Calculated properties

At the r2SCAN+rVV10 level, the (310) face of Nb₃Ag (Pm3̄n, No. 223) shows a specific surface energy of 2.55 J/m2.

At the r2SCAN+rVV10 level, the (111̄) face of AuGeSiP₃ (Cc, No. 9) shows a specific surface energy of 0.77 J/m2.

According to r2SCAN+D4, the (0001) face of Pt₅Te₆ (P3̄1c, No. 163) has a specific surface energy of 0.51 J/m2.

According to r2SCAN+rVV10, the (20-1) surface of LuS2 (C2/m) has a specific surface energy of 0.60 J/m2.

According to r2SCAN+rVV10, the (101̄3) face of Mg₅Zn₂Se₇ (P3m1, No. 156) (remark: may be polar) has a specific surface energy of 0.66 J/m2.

At the r2SCAN level, the (111) face of In₃GeO₆ (Ia3̄, No. 206) (remark: perhaps lowered by a distortion) shows a specific surface energy of 0.44 J/m2.

According to r2SCAN, the (102) face of Ni₄SiB (P4/nbm, No. 125) (no spin) has a specific surface energy of 2.21 J/m2.

According to r2SCAN+rVV10, the (101̄) face of RbInSb₄ (C2, No. 5) has a specific surface energy of 0.44 J/m2.

According to r2SCAN, the (202̄1) face of MoRuB₄ (P6̄m2, No. 187) has a specific surface energy of 2.80 J/m2.

According to r2SCAN, the (102) face of MgAl₂Te₄ (I4̄, No. 82) has a specific surface energy of 0.45 J/m2.

According to r2SCAN+rVV10, the (11-20) surface of CuTe2 (P-3m1) has a specific surface energy of 0.47 J/m2.

At the r2SCAN level, the (101) face of Cs₅KTi₂O₇ (P1̄, No. 2) shows a specific surface energy of 0.23 J/m2.

At the r2SCAN level, the (102) face of Cd₃ZnS₄ (I4̄2m, No. 121) shows a specific surface energy of 0.47 J/m2.

According to r2SCAN, the (112) face of Cs₂SnGe (I4̄c2, No. 120) (remark: may be polar) has a specific surface energy of 0.22 J/m2.

At the r2SCAN level, the (101) surface of Cs2Te2S (Pnma) shows a specific surface energy of 0.15 J/m2.

According to r2SCAN, the (101) face of HfBeGa₂ (P4/mmm, No. 123) has a specific surface energy of 1.64 J/m2.

According to r2SCAN+rVV10, the (101) face of GeMo₂O₆ (P4₂/mnm, No. 136) has a specific surface energy of 1.89 J/m2.

According to r2SCAN, the (101̄2) face of ThBeSi (P6₃/mmc, No. 194) has a specific surface energy of 1.65 J/m2.

At the r2SCAN level, the (001) surface of TiTaB2 (Amm2) shows a specific surface energy of 3.05 J/m2.

According to r2SCAN+rVV10, the (111) face of double perovskite Cs₂AgGaBr₆ (Fm3̄m, No. 225) has a specific surface energy of 0.28 J/m2.

At the r2SCAN level, the (103) face of La₄Al₄Ge₆Si₁₂O₁₃ (Immm, No. 71) (remark: may be polar) shows a specific surface energy of 1.62 J/m2.

At the r2SCAN level, the (112̄0) face of Li₄CuGa₂ (R3̄m, No. 166) shows a specific surface energy of 0.87 J/m2.

According to r2SCAN, the (100) face of GdAuTi₂O₆ (Pmc2₁, No. 26) has a specific surface energy of 0.84 J/m2.

At the r2SCAN level, the (110) face of RhAsTe (P2₁3, No. 198) shows a specific surface energy of 1.18 J/m2.

At the r2SCAN+rVV10 level, the (11-20) surface of α-GeTe (R3m) shows a specific surface energy of 0.47 J/m2.

According to r2SCAN, the (100) surface of alpha-Zn3P2 (P42/nmc) has a specific surface energy of 0.61 J/m2.

According to r2SCAN+rVV10, the (011) face of Ba₂Sn (Pnma, No. 62) has a specific surface energy of 0.59 J/m2.

According to r2SCAN+rVV10, the (312) face of Cs₂PdI₂Cl₄ (I4/mmm, No. 139) has a specific surface energy of 0.29 J/m2.

At the r2SCAN level, the (101) face of tetragonal Fe₃B (I4̄, No. 82) shows a specific surface energy of 2.61 J/m2.

According to r2SCAN+rVV10, the (101̄0) face of Nd₂BiO₂ (P3̄m1, No. 164) has a specific surface energy of 1.10 J/m2.

According to r2SCAN, the (101̄) face of Cs₂TiSnW₂O₈(AsO₄)₂ (P1, No. 1) has a specific surface energy of 0.42 J/m2.

At the PBEsol level, the (100) face of Mg₄Pd₅Sn₄ (P4̄3m, No. 215) shows a specific surface energy of 1.17 J/m2.